Computed values

Ba3SrGe2Te8 (space group Pm); HSE; theoretical minimum direct band gap 1.337 eV
Al4P2AsSb (space group Amm2), -0.75% biaxial strain in the (001) plane; HSE12; theoretical minimum direct band gap 1.454 eV
KLuO2 (space group R3m); WC; theoretical minimum direct band gap 3.561 eV
MgPbAsP (space group I2$_1$2$_1$2$_1$); DD-RSH-CAM; theoretical minimum direct band gap 0.645 eV
Au2ZnSiTe4 (space group I-4); evGW0@r²SCAN; theoretical minimum direct band gap 0.496 eV
SiC (space group Pnnm), under 9 GPa; r²SCAN50; theoretical minimum direct band gap 5.366 eV [experimental value: SiC (3C, F-43m) at ambient pressure: smallest direct gap 6.0 eV (298 K)]
KRbTe (space group F$\bar{4}$3m); LMBJ; theoretical minimum direct band gap 3.936 eV
KRbMg$_3$GeP$_4$ (space group P2), +2.4% strain along the [001] axis, no transverse cell relaxation; RS-DDH; theoretical minimum direct band gap 2.257 eV
Ba$_2$InO$_3$F (space group P4/nmm), biaxially strained by -1% in the (001) plane; HSE; theoretical minimum direct band gap 4.558 eV
ZnTe (space group F$\bar{4}$3m), under 4 GPa; HSE; theoretical minimum direct band gap 2.603 eV [experimental value: ZnTe (sphalerite, F-43m) at ambient pressure: band gap 2.25 eV (at Γ)]
Ti$_3$Pt$_3$Ge$_2$Si (space group P3m1); HSE; theoretical minimum direct band gap 2.179 eV
ordered CdS$_{0.25}$Se$_{0.75}$ (space group Pm), biaxially strained by +0.8% in the (001) plane; HSE; theoretical minimum direct band gap 1.586 eV; elastic strain energy 0.835 meV atom⁻¹; mean biaxial stress (tension positive) 0.594 GPa
ordered In$_{0.4}$Al$_{0.6}$Sb (space group Imm2); HISS; theoretical minimum direct band gap 1.753 eV
YTlSe2 (space group P63/mmc); optB88-vdW; theoretical minimum direct band gap 2.212 eV
Be$_2$SbN$_3$ (space group Cmc2$_1$); HSE; theoretical minimum direct band gap 3.153 eV
ZnIn$_2$SnP$_4$ (space group I$\bar{4}$2m); HISS+SOC; theoretical minimum direct band gap 1.811 eV